Computed values

Calculations on a Pca2_1 HfO2 (001) slab in vacuum (6 cation layers) ([001] polar axis, fluorine replacing oxygen 2 for 1, 2 O replaced per 26 Å² on each face, face polarity from the unrelaxed cut) with one-shot HSE06 on r2SCAN+rVV10 orbitals and geometries (remark: not checked against measurements) yield an E(parent bulk) − E(monoclinic P21/c bulk) of 71.9 meV per cation.

With one-shot HSE06 on r2SCAN+rVV10 orbitals and geometries, we obtain for an isolated slab with 12 metal-atom layers built from bulk P42/nmc ZrO2 in the (110) orientation (indices in the a, b, c = 3.6, 3.6, 5.2 Å setting, adsorbate-free) (remark: not checked against measurements) an E(parent bulk) − E(monoclinic P21/c bulk) of 96.6 meV per cation.

With r2SCAN on r2SCAN+rVV10 geometries, we obtain for a free-standing (112) film of 16 cation layers cut from tetragonal (P42/nmc) Hf0.5Zr0.5O2 (indexed on a 3.6 × 3.6 × 5.2 Å cell, Hf and Zr in alternate planes, bare) (remark: not checked against measurements) an E(parent bulk) − E(monoclinic P21/c bulk) of 114.1 meV per cation.